First-principles data

compound; system; method; remark; core-level Zn 2p binding-energy shift (relative to its element's mean in the defect-free film) [eV]
amorphous InGaZnO4; "Zn atom (neighbours O at 1.99, 2.08, 2.14 and 2.21 Å; H at 1.72 Å; nearest metal In at 3.05 Å; 1.72 Å from the defect) at an O vacancy holding one H (charge -1; as H on metal; the missing O was bonded to 2 Ga and 1 Zn; nearest metals Ga at 1.9 Å, Zn at 2.1 Å, Ga at 2.7 Å, Ga at 3.1 Å and Zn at 3.4 Å)"; LAK ΔSCF on r2SCAN geometries; "not checked against measurements; a learned potential made the glass; it may ionize in a larger cell; metals trap two of the electrons, and in HSE06 such forms are almost never as stable as charge +1; without the cell's charged background, about 0.2 eV higher per unit of positive charge"; 0.12